DFT results

- monoclinic Pb₂Hg₂SeTe₃ in Cm, No. 8: GGA-PBE shortest Hg–X distance (X in the first shell) 2.713 Å, maximum distance from Hg to its first-shell neighbors 2.921 Å
- monoclinic InAlO₃ in Cm, No. 8: GGA-PBEsol CBM effective mass 0.26 m0
- rhombohedral Fe₆TeSe₅ in R32, No. 155: MACE-MPA-0 (machine-learned potential) (remark: doubtful: it relaxed to a cell whose proportions differ from the given one's by over 8%) K0 49 GPa
- trigonal Ta₂NbMoC₂ in P3m1, No. 156: r²SCAN average DOS within approximately ±0.2 eV of the Fermi level 0.328 states/eV per atom
- trigonal CdMnTe₂ in P3m1, No. 156: GGA-PBE (remark: not the ground state) crystallographic density Dx 5.141 g/cm3, average nearest-neighbor distance 2.776 Å, lattice parameter a 4.596 Å, cell parameter along the c axis 7.461 Å, average Te-site bond length (4 nearest neighbors) 2.811 Å
- monoclinic La₂NiVO₆ in P2₁/c, No. 14: PBE+U lattice parameter a 5.585 Å, length of lattice vector b 5.687 Å, cell parameter along the c axis 9.544 Å, β (conventional cell) 125.6 degrees
- Mn3Ni in Pm-3m: GGA-PBEsol (remark: not the ground state) magnetization M 0.00 μ_B/atom
- Al4MgZnO8 in F-43m: LDA calculated band gap Eg 4.17 eV